DFT results

- Au4 Ca5 In1 (P4/mmm, no. 123): SCAN+rVV10 density of states within about 0.4 eV of the Fermi energy 0.530 states/eV per atom